DFT results

compound	space group	system	theory	remark	adsorption energy of CO by RPBE [eV]
tetragonal CuHgSe2	I-42d	-	RPBE	−0.37 eV and −0.29 eV on other faces	-0.54
(0001) rhombohedral TaFe surface	R-3m	-	RPBE	-	-1.996
tetragonal Mo3Si4	I4/mmm	-	RPBE	−0.48 eV on another face	-1.558
(010) orthorhombic ZrNb2C2 surface	Immm	-	RPBE	-	-3.27
(0001) hexagonal ThRhAl surface	P-62m	-	RPBE	-	-1.91
HfZr4N	C2/c	(20-1) surface, slab: large	RPBE	-	-2.836
trigonal Fe3AlSi2	P-3m1	slab: large	RPBE	-	-1.94
(10-12) hexagonal RhB surface	-	slab: large	RPBE	-	-1.156